DFT-HSE06 gives In1 Nb1 O2 (space group R-3m, rhombohedral) (with the lattice vectors of VInO2) a density of states within about 0.2 eV of the Fermi level of 0.327 states/eV per atom and a mean Fermi velocity of 3.489 10⁵ m/s. DFT-r2SCAN predicts that HfTiNbGe (space group P4mm) has a calculated band gap of 0.00 eV. AM05 gives MgO2 (space group Pa-3) (-1.5% uniaxial strain along [001]) an energy relative to the unstrained cell of 1.629 meV/atom and a uniaxial stress, positive in tension of -3.386 GPa. PET-OMat-S (machine-learned potential) gives C5 Si4 Ti1 (space group Cm, monoclinic) a bulk modulus of 138 GPa.